First-principles data

compound & system & functional & remark & result \\
\hline
substitutional nitrogen impurity (N_O) in an amorphous oxide of In and Zn in the atomic ratio 1:3 & at an O site originally bonded to Zn at 1.92 Å, Zn at 1.96 Å, Zn at 1.99 Å, Zn at 2.02 Å & r2SCAN & a learned potential made the glass; not checked against measurements, and a related check on crystals missed; one site in one model; in a larger cell the conduction band may take its electrons & energy change on filling the oxygen vacancy from ½N$_2$ (charge 0 before and -1 after, Fermi level at the conduction band edge, negative if favourable) 1.31 eV; energy change on filling the oxygen vacancy from ½N$_2$ (charge +2 before and -1 after, Fermi level at the conduction band edge, negative if favourable) 2.41 eV \\
F_O in amorphous In-Ga-Zn-O (In:Ga:Zn = 10:1:1) & at an O site originally bonded to Ga at 1.86 Å, Ga at 1.87 Å, Zn at 1.97 Å & DD-PBE0 & a learned potential made the glass; not checked against measurements; one site in one model & energy change on filling the oxygen vacancy from ½F$_2$ (charge 0 before and +1 after, Fermi level at the conduction band edge, negative if favourable) -5.08 eV; energy change on filling the oxygen vacancy from ½F$_2$ (charge +2 before and +1 after, Fermi level at the conduction band edge, negative if favourable) -3.76 eV \\
N_O in amorphous In-Ga-Zn-O (In:Ga:Zn = 2:1:2) & at an O site originally bonded to Ga at 1.90 Å, In at 2.04 Å, In at 2.11 Å & r2SCAN & a learned potential made the glass; not checked against measurements, and a related check on crystals missed; one site in one model & energy change on filling the oxygen vacancy from ½N$_2$ (charge 0 before and -1 after, Fermi level at the conduction band edge, negative if favourable) 0.85 eV; energy change on filling the oxygen vacancy from ½N$_2$ (charge +2 before and -1 after, Fermi level at the conduction band edge, negative if favourable) 1.36 eV \\
substitutional fluorine impurity (F_O) in an amorphous oxide of Ga and Zn in the atomic ratio 2:1 & at an O site originally bonded to Ga at 1.85 Å, Ga at 2.03 Å, Zn at 2.12 Å, Zn at 2.15 Å & HISS & a learned potential made the glass; not checked against measurements; one site in one model & energy change on filling the oxygen vacancy from ½F$_2$ (charge 0 before and +1 after, Fermi level at the conduction band edge, negative if favourable) -4.23 eV; energy change on filling the oxygen vacancy from ½F$_2$ (charge +2 before and +1 after, Fermi level at the conduction band edge, negative if favourable) -5.53 eV \\
substitutional nitrogen impurity (N_O) in an amorphous oxide of In and Zn in the atomic ratio 2:1 & at an O site originally bonded to Zn at 1.87 Å, In at 2.04 Å, Zn at 2.05 Å & HSE06 (relaxed in HSE06) & a learned potential made the glass; not checked against measurements, and a related check on crystals missed; one site in one model & energy change on filling the oxygen vacancy from ½N$_2$ (charge 0 before and -1 after, Fermi level at the conduction band edge, negative if favourable) 1.86 eV; energy change on filling the oxygen vacancy from ½N$_2$ (charge +2 before and -1 after, Fermi level at the conduction band edge, negative if favourable) 0.96 eV \\
single N-for-O substitution in a low-density model of amorphous InGaZnO$_4$ at 5.24 g/cm³ & at an O site originally bonded to Ga at 1.86 Å, Ga at 1.90 Å, Zn at 2.03 Å, Zn at 2.27 Å & DD-PBE0 & a learned potential made the glass; not checked against measurements, and a related check on crystals missed; one site in one model & energy change on filling the oxygen vacancy from ½N$_2$ (charge 0 before and -1 after, Fermi level at the conduction band edge, negative if favourable) -1.40 eV; energy change on filling the oxygen vacancy from ½N$_2$ (charge +2 before and -1 after, Fermi level at the conduction band edge, negative if favourable) -1.95 eV \\
F_O in amorphous In-Ga-Zn-O (In:Ga:Zn = 5:1:3) & at an O site originally bonded to Zn at 1.91 Å, Zn at 1.98 Å, In at 2.16 Å, In at 2.23 Å & HSE06 (relaxed in HSE06) & a learned potential made the glass; not checked against measurements; one site in one model & energy change on filling the oxygen vacancy from ½F$_2$ (charge +2 before and +1 after, Fermi level at the conduction band edge, negative if favourable) -3.80 eV \\
Cl_O in amorphous In-Ga-Zn-O (In:Ga:Zn = 4:1:1) & at an O site originally bonded to Zn at 2.02 Å, In at 2.16 Å, In at 2.16 Å, In at 2.39 Å & r2SCAN & a learned potential made the glass; not checked against measurements; one site in one model & energy change on filling the oxygen vacancy from ½Cl$_2$ (charge 0 before and +1 after, Fermi level at the conduction band edge, negative if favourable) -2.81 eV; energy change on filling the oxygen vacancy from ½Cl$_2$ (charge +2 before and +1 after, Fermi level at the conduction band edge, negative if favourable) -2.12 eV \\
F on O's site in amorphous Ga-Zn oxide (Ga:Zn = 1:1) & at an O site originally bonded to Ga at 1.91 Å, Zn at 1.98 Å, Zn at 2.00 Å, Zn at 2.02 Å & HSE06 (relaxed in HSE06) & a learned potential made the glass; not checked against measurements; one site in one model & energy change on filling the oxygen vacancy from ½F$_2$ (charge 0 before and +1 after, Fermi level at the conduction band edge, negative if favourable) -4.68 eV; energy change on filling the oxygen vacancy from ½F$_2$ (charge +2 before and +1 after, Fermi level at the conduction band edge, negative if favourable) -4.05 eV \\
Cl_O in amorphous In-Ga-Zn-O (In:Ga:Zn = 2:3:1) & at an O site originally bonded to Ga at 1.85 Å, Ga at 2.02 Å, In at 2.09 Å & HSE06 & a learned potential made the glass; not checked against measurements; one site in one model & energy change on filling the oxygen vacancy from ½Cl$_2$ (charge 0 before and +1 after, Fermi level at the conduction band edge, negative if favourable) -1.50 eV; energy change on filling the oxygen vacancy from ½Cl$_2$ (charge +2 before and +1 after, Fermi level at the conduction band edge, negative if favourable) -1.18 eV \\
N on O's site in amorphous In-Ga-Zn oxide (In:Ga:Zn = 1:3:2) & at an O site originally bonded to Ga at 1.86 Å, Ga at 1.87 Å, Ga at 2.19 Å, In at 2.30 Å & HSE06 (relaxed in HSE06) & a learned potential made the glass; not checked against measurements, and a related check on crystals missed; one site in one model & energy change on filling the oxygen vacancy from ½N$_2$ (charge 0 before and -1 after, Fermi level at the conduction band edge, negative if favourable) 0.00 eV; energy change on filling the oxygen vacancy from ½N$_2$ (charge +2 before and -1 after, Fermi level at the conduction band edge, negative if favourable) -0.68 eV \\
Cl_O in amorphous In-Ga-Zn-O (In:Ga:Zn = 3:1:1) & at an O site originally bonded to Zn at 2.00 Å, Zn at 2.06 Å, In at 2.12 Å, In at 2.21 Å & DD-PBE0 & a learned potential made the glass; not checked against measurements; one site in one model & energy change on filling the oxygen vacancy from ½Cl$_2$ (charge 0 before and +1 after, Fermi level at the conduction band edge, negative if favourable) -2.03 eV; energy change on filling the oxygen vacancy from ½Cl$_2$ (charge +2 before and +1 after, Fermi level at the conduction band edge, negative if favourable) -2.28 eV \\
Cl_O in amorphous In-Ga-Zn-O (In:Ga:Zn = 1:1:2) & at an O site originally bonded to Zn at 1.97 Å, In at 2.12 Å, In at 2.17 Å, In at 2.30 Å & HSE06 & a learned potential made the glass; not checked against measurements; one site in one model; includes a lasting rearrangement of the glass & energy change on filling the oxygen vacancy from ½Cl$_2$ (charge 0 before and +1 after, Fermi level at the conduction band edge, negative if favourable) -1.31 eV; energy change on filling the oxygen vacancy from ½Cl$_2$ (charge +2 before and +1 after, Fermi level at the conduction band edge, negative if favourable) -1.15 eV \\
substitutional nitrogen impurity (N_O) in an amorphous oxide of In and Zn in the atomic ratio 5:1 & at an O site originally bonded to Zn at 1.97 Å, Zn at 2.01 Å, In at 2.16 Å, In at 2.18 Å & HSE06 & a learned potential made the glass; not checked against measurements, and a related check on crystals missed; one site in one model & energy change on filling the oxygen vacancy from ½N$_2$ (charge 0 before and -1 after, Fermi level at the conduction band edge, negative if favourable) 0.38 eV; energy change on filling the oxygen vacancy from ½N$_2$ (charge +2 before and -1 after, Fermi level at the conduction band edge, negative if favourable) 1.66 eV \\
N_O in amorphous In-Ga-Zn-O (In:Ga:Zn = 2:1:3) & at an O site originally bonded to In at 2.05 Å, Zn at 2.16 Å, In at 2.28 Å, In at 2.29 Å & HSE06 (relaxed in HSE06) & a learned potential made the glass; not checked against measurements, and a related check on crystals missed; one site in one model & energy change on filling the oxygen vacancy from ½N$_2$ (charge 0 before and -1 after, Fermi level at the conduction band edge, negative if favourable) 1.20 eV; energy change on filling the oxygen vacancy from ½N$_2$ (charge +2 before and -1 after, Fermi level at the conduction band edge, negative if favourable) 1.76 eV \\
F_O in amorphous In-Ga-Zn-O (In:Ga:Zn = 1:3:6) & at an O site originally bonded to Ga at 1.87 Å, Zn at 1.97 Å, Zn at 2.05 Å, Zn at 2.05 Å & HISS & a learned potential made the glass; not checked against measurements; one site in one model; includes a lasting rearrangement of the glass & energy change on filling the oxygen vacancy from ½F$_2$ (charge 0 before and +1 after, Fermi level at the conduction band edge, negative if favourable) -4.70 eV; energy change on filling the oxygen vacancy from ½F$_2$ (charge +2 before and +1 after, Fermi level at the conduction band edge, negative if favourable) -5.42 eV \\